{"compound": "Ba4Ni", "space_group": "Fdd2, orthorhombic", "system": "+2% (001) biaxial strain", "method": "PBEsol", "calculated electronic band gap [eV]": 0.00}
{"compound": "mercury(II) metavanadate (HgV2O6)", "space_group": "Amm2, orthorhombic", "method": "HSE06", "calculated electronic band gap [eV]": 2.83}
{"compound": "PtI2Br", "space_group": "C2/c, monoclinic", "system": "-1% (001) biaxial strain", "method": "LDA", "remark": "doubtful: the gap is so narrow that the bands may be crossed or inverted", "calculated electronic band gap [eV]": 0.04}
{"compound": "Mg2Fe2Ge2N", "space_group": "C2/m, monoclinic", "system": "+1% (010) biaxial strain", "method": "PET-MAD-S 1.6 (machine-learned potential)", "average volume per atom [A^3/atom]": 14.2}
{"compound": "RuNi5", "space_group": "Amm2, orthorhombic", "system": "+2.4% (010) biaxial strain", "method": "r²SCAN", "remark": "doubtful", "average volume per atom [A^3/atom]": 11.5}
{"compound": "BaSnV2O8", "space_group": "P-3m1", "system": "on the lattice of BaTiV2O8", "method": "r²SCAN", "elastic modulus C33 [GPa]": 136.1, "elastic modulus C44 [GPa]": 27.90, "Poisson's ratio (Voigt–Reuss–Hill average)": 0.360, "aggregate compressional wave velocity VP [km s⁻¹]": 5.648, "speed of sound (shear waves, polycrystal) [km s⁻¹]": 2.640, "elastic Debye temperature θD [K]": 354.1}
{"compound": "Ba2EuSb2", "space_group": "P-3m1, trigonal", "method": "HSE06", "largest atomic spin magnetic moment [Bohr magnetons]": 6.750}
{"compound": "Sr2RuPt3Si4", "space_group": "P-4m2, tetragonal", "method": "HSE06", "ΔHf [eV/atom]": -0.97}
{"compound": "Sc2ZrAs3", "space_group": "I4/mmm, tetragonal", "system": "fixed Sc2TiAs3 cell", "method": "r²SCAN", "mean NN distance [angstrom]": 2.674, "mean distance d_avg of the 6 nearest atoms from the Zr site [angstrom]": 2.689}
{"compound": "TiNb4", "space_group": "C2/m", "method": "HSE06", "lowest zone-centre optic mode frequency (negative when imaginary) [cm-1]": 71.21}
{"compound": "KH2PO3Se", "space_group": "Cm, monoclinic", "system": "sheared by +1.2% between the [100] and [010] axes", "method": "PBEsol", "E(ε) − E(0) [meV atom⁻¹]": 0.157, "shear component of the stress tensor [GPa]": 0.279}
{"compound": "Hf2PtNi3Al2", "space_group": "P3m1, trigonal", "method": "MACE-MPA-0 (machine-learned potential)", "remark": "without LO-TO splitting", "ω_max(Γ) [cm-1]": 344}